Calculated properties

| compound | space group | system | theory | result | measured |
|---|---|---|---|---|---|
| α-Zn3(PO4)2 | C2/c, no. 15 | - | PBEsol | calculated energy band gap 3.55 eV | - |
| MnFe3 | Fm-3m | - | r²SCAN | maximum local magnetic moment 3.46 Bohr magnetons; magnetization 2.72 T; absolute value of the spin polarization at E_F 69 %; energy of the lowest non-ferromagnetic order relative to the ferromagnetic state 65 meV per magnetic atom | - |
| Li4B3C5 | Cmm2, no. 35 | - | phonons alone in r2SCAN, at 300 K | electron mean free path λ at 300 K (r2SCAN) 33.1 nm | - |
| Cu8Al2Si | C2/m, no. 12 | - | r²SCAN | average interband ε_2 from 800 to 2500 nm 30.3; mean absorption cross section per unit volume of a small sphere in water at wavelengths from 700 to 1350 nm 3.3 μm² per μm³; mean absorption cross section per unit volume of a small sphere in water at wavelengths from 400 to 700 nm 19.6 μm² per μm³ | - |
| (20-1)-oriented SnAs surface | C2/m, no. 12 | - | r2SCAN+rVV10 | ionization potential (IP) 5.15 eV | - |
| HoScPd | Pnma | (112) surface | r²SCAN | work function 3.45 eV | - |
| Zr6N5 | I4/mmm, no. 139 | - | r²SCAN | bulk modulus K 232 GPa | - |
| Sn20Te9S30Cl20 | P1, no. 1 | - | r2SCAN+rVV10 | density ρ 3.85 g/cc; energy above the convex hull of competing phases 29 meV per atom; atomisation energy per atom 3.31 eV per atom | - |
| Tl6Ti2O6S | C2/m, no. 12 | - | r²SCAN | modulus of rigidity 9 GPa; E 24 GPa | - |
| TiSn3O5 | P4mm, no. 99 | - | r²SCAN | bulk modulus K 52 GPa | - |
| B2 TiOs | Pm-3m, no. 221 | - | r²SCAN | bulk modulus K 264 GPa | - |
| LiYCd2Te4 | P3m1 | - | r2SCAN+rVV10 | bulk modulus K 35 GPa | - |
| MgGeTeO6 | P42nm, no. 102 | - | HSE06 | calculated energy band gap 3.10 eV | - |
| Tl8CaO5 | R-3m, no. 166 | - | r²SCAN | bulk modulus K 25 GPa | - |
| La2Be2O5 | C2/c, no. 15 | - | r²SCAN | static dielectric constant ε_0 36.8 | static permittivity = 25 |
| Li2TiMoO6 | R3, no. 146 | - | r2SCANh | ion-clamped dielectric constant 4.29; frequency of the softest optical mode at the Brillouin-zone center 212 cm^-1; wavenumber of the highest vibrational mode at the Brillouin zone center with TO–LO splitting 884 cm^-1 | - |